Calculated properties

ZnRbP in P6_3/mmc, #194 by TM => directionally averaged hole effective mass (harmonic mean) 0.202 m_0